4H-SiC (space group P63mc), Zn on Si's site, 4H polytype, hexagonal (h) Si site, charge -1, 1 unpaired electron, no free-carrier scattering, 1e20 defects/cm³, averaged over directions by r2SCAN + T-matrix and Boltzmann transport (remark: this method missed its lab check on dopants that give free carriers; the defect's scattering is probably a little low; leaves out scattering by the defect's spin or reorientation; rough, as its electronic state depends on the k-points) => lattice thermal conductivity reduction at room temperature 58 %, Δ(1/κ) at room temperature 3.2 m K/kW
ZB InAs, Gd dopant on an In site, 1 × 10²⁰ neutral defects per cubic centimeter by HSE06 (partly with r2SCAN force constants) + T-matrix and Boltzmann transport (remark: the same calculation in r2SCAN missed its lab check) => lattice thermal conductivity reduction at room temperature 50 %, Δ(1/κ) at room temperature 36 m K/kW
wurtzite GaN (space group P63mc, no. 186), La dopant on a Ga site, defect charge +1, spin moment 1 μ_B, n_def = 1×10²⁰ cm⁻³, scattering by free carriers excluded, direction-averaged by HSE06 (partly with r2SCAN force constants) + T-matrix and Boltzmann transport (remark: the same calculation in r2SCAN missed its lab check on dopants that give free carriers; the defect's scattering is probably a little low; leaves out scattering by the defect's spin or reorientation; rough, as its electronic state depends on the k-points) => lattice thermal conductivity reduction at room temperature 69 %, Δ(1/κ) at room temperature 9.3 m K/kW
diamond cubic Si (space group Fd-3m, no. 227), K on a lattice site, uncharged, unpaired electrons: 1, K shifted off its ideal site, 1E20 defects per cm³ by r2SCAN + T-matrix and Boltzmann transport (remark: this method missed its lab check; leaves out scattering by the defect's spin or reorientation; rough, as an atom is too loosely held to be harmonic) => lattice thermal conductivity reduction at room temperature 68 %, Δ(1/κ) at room temperature 13 m K/kW